DFT results

- Sn4GeSeTe4 [R3m, #160], (11-20) surface plane, film thickness 8.7 Å: SevenNet-l3i5 (machine-learned potential) E_surf 0.19 J/m²
- tetragonal thallium indium selenide [I4/mcm, #140], (101) surface plane, film thickness 10.4 Å: r²SCAN (remark: doubtful: it includes the strain energy of another functional's geometry) E_surf 0.47 J/m²
- CrAs [Pnma], (100) surface, 5.6 Å film: r²SCAN (remark: doubtful: it includes the strain energy of another functional's geometry) E_surf 1.43 J/m²
- nickel monosilicide (NiSi) [Pmmn, #59], (010) surface plane, film thickness 16.3 Å: LDA (remark: doubtful: it includes the strain energy of another functional's geometry) E_surf 2.07 J/m²